r2SCAN meta-GGA predicts that a (401)-oriented W3Ta2Si10 surface (space group C2/m) has a work function of 4.39 eV. DFT (PBEsol) predicts that a (110)-oriented cubic Laves phase V2Zr surface has a work function of 3.80 eV. r2SCAN meta-GGA gives a (311)-oriented Ga4In2Li surface (space group Fmmm) a work function of 4.09 eV. r2SCAN meta-GGA predicts that a (001)-oriented AgCu7 surface (space group Pmmm) has a work function of 4.29 eV. r2SCAN meta-GGA predicts that a (111)-oriented CuZrHf surface (space group P4/nmm) has a work function of 3.54 eV. As measured, TaB (Cmcm) has a work function of 2.89 eV. r2SCAN meta-GGA predicts that the (001) surface of TaB (space group I41/amd) has a work function of 4.87 eV. DFT (PBEsol) gives a (01-18)-oriented Hf6AlN4 surface (space group R-3m) a work function of 3.36 eV. r2SCAN meta-GGA gives a (101)-oriented WTaSi4 surface (space group P4/mmm) a work function of 5.04 eV. DFT (PBEsol) gives a (110)-oriented ReW surface (space group P4/nmm) a work function of 5.06 eV. r²SCAN+rVV10 predicts that a (01-12)-oriented Al2SrGe2 surface (space group P-3m1) has a work function of 2.87 eV. r2SCAN meta-GGA gives a (110)-oriented MnFe2Si surface (space group Fm-3m) a work function of 4.71 eV. r²SCAN+rVV10 predicts that a (001)-oriented Sc5SiTe5 surface (space group C2/m) has a work function of 4.56 eV. r²SCAN+rVV10 predicts that the (111) surface of YBeSi2 (space group Cmcm) has a work function of 4.18 eV. r2SCAN meta-GGA gives the (110) surface of LuMgHf2N4 (space group Imma) a work function of 1.83 eV. r2SCAN meta-GGA predicts that the (110) surface of Sc3GeB (space group Pm-3m) has a work function of 2.53 eV. r2SCAN meta-GGA gives a (0001)-oriented Mn3VTa2 surface (space group P-3m1) (NM calculation) a work function of 3.81 eV. r2SCAN meta-GGA predicts that a (130)-oriented IrRhO4 surface (space group Cmmm) has a work function of 5.98 eV. r2SCAN meta-GGA predicts that a (0001)-oriented Re2WN surface (space group P-6m2) has a work function of 5.75 eV. r2SCAN meta-GGA predicts that a (120)-oriented Ti5Si4 surface (space group Pnma) has a work function of 4.01 eV. r2SCAN meta-GGA gives a (105)-oriented alpha-molybdenum monoboride surface a work function of 4.95 eV. r²SCAN+rVV10 gives a (111)-oriented SnTi5Te2 surface (space group I4/mcm) a work function of 4.03 eV. DFT (PBEsol) predicts that a (10-12)-oriented Bi3CuLa5 surface (space group P63/mcm) has a work function of 3.16 eV. r²SCAN+rVV10 gives a (110)-oriented TaHfSr2O6 surface (space group P21/c) a work function of 2.86 eV. r2SCAN meta-GGA gives a (110)-oriented Bi2MgCs4 surface (space group I4/mcm) a work function of 1.68 eV. r2SCAN meta-GGA predicts that the (112) surface of Mo2Pt (space group Cmcm) has a work function of 4.24 eV. r2SCAN meta-GGA predicts that a (113)-oriented AuCo3Fe8 surface (space group P4/mmm) has a work function of 4.83 eV. r²SCAN+rVV10 gives a (001)-oriented AcI2 surface (space group I4/mmm) a work function of 3.57 eV. r2SCAN meta-GGA predicts that a (0001)-oriented Nb2Zr3Ge3 surface (space group P63/mcm) has a work function of 3.50 eV. r2SCAN meta-GGA gives a (110)-oriented ZnNiHoSi2 surface (space group I-4m2) (NM calculation) a work function of 4.20 eV. r²SCAN+rVV10 predicts that a (100)-oriented SnZr5Te2 surface (space group I4/mcm) has a work function of 3.72 eV. As measured, Pt2Si (I4/mmm) has a work function of 5.6 eV (approximate mid-value of reported values). r2SCAN meta-GGA predicts that the (213) surface of Pt2Si (space group I4/mmm) has a work function of 5.17 eV. r²SCAN+rVV10 gives a (10-2)-oriented SbTe5 surface (space group P2/m) a work function of 4.90 eV.